Calculated properties

Compound; Space group; Case; Theory; Result
ZnTe; F-43m; Pd on Zn's site; r2SCAN+rVV10; "d_min(Pd–Te), q = -1 2.63 Å; distance of the Pd atom from the lattice site, charge -1 0.03 Å; d_min(Pd–Te), q = -2 2.60 Å; distance of the Pd atom from the lattice site, charge -2 0.02 Å"
BiSbTe3; P2/m, no. 10; Pd interstitial (Pd(i)), an ordered alloy; HSE; d_min(Pd–Te), q = 0 2.66 Å